r2SCAN+rVV10 run on C10H11N3O2 (P-1) finished: effective electron mass at 7° to the a direction = 5.7 m_0, electron effective mass along a direction 18° from [001] = 16 m_0
r2SCAN meta-GGA run on Al2SrP2 (P63/mmc) finished: ab-plane effective electron mass = 0.26 m_0, electron effective mass along c = 3.8 m_0
r2SCAN+U run on Mo6Zn7O24 (P-1) finished: mn* at 24° to the bc-plane normal = 4.6 m_0, me* at 15° from [11−1] = 8.4 m_0, effective electron mass at 13° to the b* axis = 26 m_0
r2SCAN+rVV10 run on C6H5K2NaO7 (P-1) finished: electron effective mass me* (5° off the b-axis) = 1.3 m_0, me* at 20° from [101] = 2.6 m_0, me* at 23° from [10−1] = 5.4 m_0
r2SCAN+rVV10 run on C8H6N2O5W (P-1) finished: effective electron mass at 4° to the a direction = 0.71 m_0, me* at 9° from [111] = 6.0 m_0
r2SCAN+rVV10 run on RbGa3Cl8 (C2/m) finished: electron effective mass along the b axis = 1.2 m_0, mn* at 17° to the bc-plane normal = 1.4 m_0, electron effective mass along a direction 17° from [001] = 4.1 m_0
r2SCAN meta-GGA run on Ba2LuBiO6 (R-3) finished: ab-plane effective electron mass = 0.39 m_0, electron effective mass along c = 0.37 m_0
r2SCAN+U run on MnZrAs2O8 (I-4m2) finished: ab-plane effective electron mass = 0.52 m_0, electron effective mass along c = 0.49 m_0
r2SCAN meta-GGA run on ZrCuYS4 (Imma) finished: electron effective mass along the b axis = 0.23 m_0, electron effective mass along c = 0.25 m_0, electron effective mass me* along the a direction = 0.28 m_0
r2SCAN+rVV10 run on C12H11BrO4 (P-1) finished: effective electron mass at 6° to the a direction = 1.5 m_0, electron effective mass along a direction 16° from [001] = 5.9 m_0, effective electron mass at 13° to the b* axis = 10 m_0
r2SCAN+rVV10 run on Tl3SCl (C2/m) finished: electron effective mass along the b axis = 0.35 m_0, electron effective mass along a direction 16° from [001] = 0.36 m_0, mn* at 16° to the bc-plane normal = 0.64 m_0
r2SCAN+rVV10 run on C13H12N4O4 (P21) finished: electron effective mass me* along the a direction = 3.7 m_0